First-principles data

Formula  Space group  Method  Maximum on-site magnetic moment [μ_B]  Magnetization [T]  E(lowest non-FM order) − E(FM) [meV per magnetic atom]
KMnO2  Pmma, #51  r2SCAN+U+rVV10  3.33  0.00  -50